First-principles data

When near-interface Si dangling bond (back bonds: 2 N, 1 O) in Si₄O₅N₂ on Si(001) (1.9 Å into the amorphous Si4O5N2 from interface 1, total charge 0, reaction: Si• + HCl → Si-Cl + H) is calculated with RPBE (remark: one path at one site in one model; an end point may not be fully relaxed; not checked against measurements), the initial-state energy relative to the isolated neutral dangling bond and gas-phase HCl is 0.21 eV, the apparent activation energy relative to the separated neutral dangling bond and gas-phase HCl is 1.12 eV, the relative energy of the final state (zero: separated neutral dangling bond and HCl gas molecule) is 0.86 eV and the reaction energy ΔE_r with non-interacting reactants and non-interacting products is 0.64 eV.
When a Si dangling bond (backed by three Si, a centre of the Pb family) near the interface of SiO₂/Si₀.₇₅Ge₀.₂₅(110) strained to Si (0.9 Å into the Si0.75Ge0.25 from interface 1, total charge 0, reaction: Si• + HCl → Si-Cl + H) is calculated with LC-ωPBE (remark: one path at one site in one model; the released atom ends up bonded, not free; not checked against measurements), the initial-state energy relative to the isolated neutral dangling bond and gas-phase HCl is 1.13 eV, the apparent activation energy relative to the separated neutral dangling bond and gas-phase HCl is 1.51 eV and the reaction energy ΔE_r with non-interacting reactants and non-interacting products is 0.68 eV.
We ran r2SCAN+rVV10 on a Ga dangling bond (backed by two As and one O) near the interface of Al2O3 on cation-terminated In0.5Ga0.5As(001) (0.5 Å into the In0.5Ga0.5As from interface 2, the lower cation-terminated (001) face of In0.5Ga0.5As against Al2O3, total charge 0, reaction: Ga• + HCl → Ga-Cl + H) (remark: one path at one site in one model; the dangling bond's spin starts on another atom; the released atom ends up bonded, not free; not checked against measurements) and found that its initial-state energy relative to the isolated neutral dangling bond and gas-phase HCl is -0.26 eV, its apparent activation energy relative to the separated neutral dangling bond and gas-phase HCl is -0.20 eV and its reaction energy ΔE_r with non-interacting reactants and non-interacting products is 0.29 eV.
We ran hybrid DFT (HSE06) on a Si dangling bond backed by two O and one Si near the SiO₂/Si(110) interface (1.4 Å into the amorphous SiO2 from interface 1, total charge 0, reaction: Si• + HCl → Si-Cl + H) (remark: one path at one site in one model; not checked against measurements) and found that its initial-state energy relative to the isolated neutral dangling bond and gas-phase HCl is 0.64 eV, its apparent activation energy relative to the separated neutral dangling bond and gas-phase HCl is 1.32 eV, its relative energy of the final state (zero: separated neutral dangling bond and HCl gas molecule) is 0.63 eV and its reaction energy ΔE_r with non-interacting reactants and non-interacting products is 0.50 eV.
When a N3≡Si• dangling bond near the Si₃N₄/Al₀.₂₅Ga₀.₇₅N polar-face interfaces (1.0 Å into the amorphous Si3N4 from interface 2, the N face, (000-1), of Al0.25Ga0.75N against Si3N4, total charge 0, reaction: among the atoms of Si• + HCl, a step that breaks N-Si and Si-H and forms N-H and Si-Cl) is calculated with RPBE (remark: one path at one site in one model; not checked against measurements), the initial-state energy relative to the isolated neutral dangling bond and gas-phase HCl is 1.02 eV and the reaction energy ΔE_r with non-interacting reactants and non-interacting products is 1.61 eV.
We ran r2SCAN+rVV10 on a Si dangling bond (backed by one Ge, one O and one Si) near the interface of HfO2/SiO2 on Si0.75Ge0.25(001) strained to Si (0.6 Å into the Si0.75Ge0.25 from interface 1, the upper (001) face of Si0.75Ge0.25 against SiO2, total charge 0, reaction: Si• + HCl → Si-Cl + H) (remark: one path at one site in one model; the molecule starts bonded to another atom; the released atom ends up bonded, not free; an end point may not be fully relaxed; not checked against measurements) and found that its initial-state energy relative to the isolated neutral dangling bond and gas-phase HCl is -1.01 eV.
We ran RPBE on a near-interface trivalent carbon defect (C in place of a top-layer Si, bound to three C) in model 4 of the polar-face SiO₂/4H-SiC stack (0.9 Å into the 4H-SiC from interface 1, the Si face, (0001), of 4H-SiC against SiO2, total charge 0, reaction: C• + HCl → C-Cl + H) (remark: one path at one site in one model; not checked against measurements) and found that its initial-state energy relative to the isolated neutral dangling bond and gas-phase HCl is 1.72 eV, its apparent activation energy relative to the separated neutral dangling bond and gas-phase HCl is 3.12 eV, its relative energy of the final state (zero: separated neutral dangling bond and HCl gas molecule) is 3.07 eV and its reaction energy ΔE_r with non-interacting reactants and non-interacting products is 2.73 eV.